Computed values

With r²SCAN+rVV10, we obtain for Nb(AsF6)F4 (P-1) an average QTAIM charge of Nb of 3.11 e, an average QTAIM charge of As of 3.26 e and an average QTAIM charge of F of -0.64 e.
With r²SCAN+U, we obtain for YTi(PO₄)₂ (C2) an average QTAIM charge of Y of 2.37 e, an average QTAIM charge of Ti of 2.14 e, an average QTAIM charge of P of 3.89 e and an average QTAIM charge of O of -1.54 e.
With r2SCAN meta-GGA, we obtain for NiRhPt6 (P4/mmm) an average QTAIM charge of Ni of 0.53 e, an average QTAIM charge of Rh of 0.32 e and an average QTAIM charge of Pt of -0.14 e.
Calculations on La₂RhPdAu (P2₁/m) with r2SCAN meta-GGA yield an average QTAIM charge of La of 1.48 e, an average QTAIM charge of Rh of -1.09 e, an average QTAIM charge of Pd of -0.78 e and an average QTAIM charge of Au of -1.08 e.
With r2SCAN meta-GGA, we obtain for Hf2CuAg3 (P4mm) an average QTAIM charge of Hf of 1.48 e, an average QTAIM charge of Cu of -0.64 e and an average QTAIM charge of Ag of -0.78 e.
With r²SCAN+rVV10, we obtain for Tl₅PSe₄Cl₂ (Amm2) an average QTAIM charge of Tl of 0.61 e, an average QTAIM charge of P of 0.53 e, an average QTAIM charge of Se of -0.53 e and an average QTAIM charge of Cl of -0.72 e.
With r2SCAN meta-GGA, we obtain for K2ZnP4O12 (Cc) an average QTAIM charge of K of 0.90 e, an average QTAIM charge of Zn of 1.49 e, an average QTAIM charge of P of 3.87 e and an average QTAIM charge of O of -1.56 e.
Calculations on Na₄Al₃Ge₃O₁₂Cl (P-43n) with r2SCAN meta-GGA yield an average QTAIM charge of Na of 0.89 e, an average QTAIM charge of Al of 2.57 e, an average QTAIM charge of Ge of 2.51 e, an average QTAIM charge of O of -1.50 e and an average QTAIM charge of Cl of -0.88 e.
With r²SCAN+rVV10, we obtain for Tl₂ScPuS₄ (P2/m) an average QTAIM charge of Tl of 0.60 e, an average QTAIM charge of Sc of 1.87 e, an average QTAIM charge of Pu of 1.79 e and an average QTAIM charge of S of -1.22 e.
Calculations on CsTlMnCl₄ (P2₁/m) with r²SCAN+U+rVV10 yield an average QTAIM charge of Cs of 0.88 e, an average QTAIM charge of Tl of 0.75 e, an average QTAIM charge of Mn of 1.37 e and an average QTAIM charge of Cl of -0.75 e.
With r²SCAN+rVV10, we obtain for C₇H₁₆N₆O₃ (P-1) an average QTAIM charge of C of 0.65 e, an average QTAIM charge of H of 0.34 e, an average QTAIM charge of O of -1.26 e and an average QTAIM charge of N of -1.02 e.
With r²SCAN+rVV10, we obtain for La₂YCBi (P4/mmm) an average QTAIM charge of La of 1.27 e, an average QTAIM charge of Y of 1.50 e, an average QTAIM charge of C of -2.16 e and an average QTAIM charge of Bi of -1.88 e.
Calculations on YRhGa₃Ge (I4mm) with r2SCAN meta-GGA yield an average QTAIM charge of Y of 1.64 e, an average QTAIM charge of Rh of -1.17 e, an average QTAIM charge of Ga of 0.14 e and an average QTAIM charge of Ge of -0.88 e.
With r2SCAN meta-GGA, we obtain for Tb3ReB7 (Cmcm) an average QTAIM charge of Tb of 1.54 e, an average QTAIM charge of Re of 0.30 e and an average QTAIM charge of B of -0.70 e.
With r2SCAN meta-GGA, we obtain for Ta₃GeB₂ (P6₃/mmc) an average QTAIM charge of Ta of 1.41 e, an average QTAIM charge of Ge of -0.89 e and an average QTAIM charge of B of -1.67 e.
Calculations on Ca₂LaPt₃ (Cmmm) with r2SCAN meta-GGA yield an average QTAIM charge of Ca of 1.38 e, an average QTAIM charge of La of 1.53 e and an average QTAIM charge of Pt of -1.43 e.
Calculations on C6H12N4OS (P-1) with r²SCAN+rVV10 yield an average QTAIM charge of C of 0.40 e, an average QTAIM charge of H of 0.17 e, an average QTAIM charge of O of -0.78 e, an average QTAIM charge of N of -0.89 e and an average QTAIM charge of S of -0.09 e.
Calculations on KScGeTe₃ (P2₁/m) with r²SCAN+rVV10 yield an average QTAIM charge of K of 0.80 e, an average QTAIM charge of Sc of 1.70 e, an average QTAIM charge of Ge of 0.30 e and an average QTAIM charge of Te of -0.94 e.
Calculations on RbCuCdF6 (Imma) with r2SCAN meta-GGA yield an average QTAIM charge of Rb of 0.93 e, an average QTAIM charge of Cu of 1.75 e, an average QTAIM charge of Cd of 1.52 e and an average QTAIM charge of F of -0.70 e.
Calculations on RaBOF₃ (P2₁/c) with r2SCAN meta-GGA yield an average QTAIM charge of Ra of 1.78 e, an average QTAIM charge of B of 2.48 e, an average QTAIM charge of O of -1.64 e and an average QTAIM charge of F of -0.87 e.
Calculations on ScMgPd₂ (P4/mmm) with r2SCAN meta-GGA yield an average QTAIM charge of Sc of 1.61 e, an average QTAIM charge of Mg of 1.57 e and an average QTAIM charge of Pd of -1.59 e.
With r²SCAN+rVV10, we obtain for K₂NaPmBr₆ (P2₁/c) an average QTAIM charge of K of 0.86 e, an average QTAIM charge of Na of 0.88 e, an average QTAIM charge of Pm of 2.04 e and an average QTAIM charge of Br of -0.77 e.
With r²SCAN+rVV10, we obtain for C₁₂H₁₀Cl₂HgN₂O₄ (P-1) an average QTAIM charge of N of -1.30 e, an average QTAIM charge of H of 0.23 e, an average QTAIM charge of Hg of 0.98 e, an average QTAIM charge of C of 0.46 e, an average QTAIM charge of O of -1.24 e and an average QTAIM charge of Cl of -0.59 e.
With r2SCAN meta-GGA, we obtain for Ti5WGa4 (P4/mmm) an average QTAIM charge of Ti of 1.07 e, an average QTAIM charge of W of -1.27 e and an average QTAIM charge of Ga of -1.02 e.
Calculations on Y₄TiCo₅ (P4/mmm) with r2SCAN meta-GGA yield an average QTAIM charge of Y of 1.41 e, an average QTAIM charge of Ti of 1.24 e and an average QTAIM charge of Co of -1.38 e.
Calculations on La₃Ni₃Bi₄ (I-43d) with r2SCAN meta-GGA yield an average QTAIM charge of La of 1.44 e, an average QTAIM charge of Ni of -0.55 e and an average QTAIM charge of Bi of -0.67 e.
Calculations on Mg₂MnNbO₆ (P1) with r²SCAN+U yield an average QTAIM charge of Mg of 1.76 e, an average QTAIM charge of Mn of 1.85 e, an average QTAIM charge of Nb of 2.85 e and an average QTAIM charge of O of -1.37 e.
Calculations on SrY₂S₄ (I-42d) with r2SCAN meta-GGA yield an average QTAIM charge of Sr of 1.51 e, an average QTAIM charge of Y of 2.03 e and an average QTAIM charge of S of -1.39 e.
With r2SCAN meta-GGA, we obtain for HfNiP (P-6m2) an average QTAIM charge of Hf of 1.81 e, an average QTAIM charge of Ni of -0.64 e and an average QTAIM charge of P of -1.17 e.
Calculations on BaThV₂O₈ (P-3m1) with r2SCAN meta-GGA yield an average QTAIM charge of Ba of 1.69 e, an average QTAIM charge of Th of 2.86 e, an average QTAIM charge of V of 2.26 e and an average QTAIM charge of O of -1.13 e.
With r²SCAN+rVV10, we obtain for CsNaThBr6 (P-31c) an average QTAIM charge of Cs of 0.87 e, an average QTAIM charge of Na of 0.88 e, an average QTAIM charge of Th of 2.47 e and an average QTAIM charge of Br of -0.70 e.
With r²SCAN+U, we obtain for Co3(AsO4)2 (I-4) an average QTAIM charge of Co of 1.47 e, an average QTAIM charge of As of 2.81 e and an average QTAIM charge of O of -1.25 e.